Computed values

- ordered AlP0.8As0.2 in I-4: r²SCAN (remark: doubtful) effective mass of electrons 0.32 m_0